Computed values

BaSrW2O8 [I-4m2] by r2SCAN-L -> mean atomic volume 18.2 Å3/atom
Au₃Ag [Cmmm, #65] by r2SCAN+D3(BJ)-ATM+SOC -> mean atomic volume 17.1 Å3/atom
Lu₄S₄TeSe [C2/m, #12] by hybrid DFT (HSE06) -> mean atomic volume 27.3 Å3/atom
InGaBAlAs₄ [Pm, #6] by DFT (r2SCAN) -> mean atomic volume 21.7 Å3/atom